(01$\bar{1}$) In$_{32}$RuAs$_{7}$P$_{24}$ surface in P1, triclinic by r2SCAN+rVV10 -> surface energy γ 0.76 J m-2
(11$\bar{2}$4) CuSrP surface in P6$_{3}$/mmc, hexagonal by r2SCAN meta-GGA -> surface energy γ 0.90 J m-2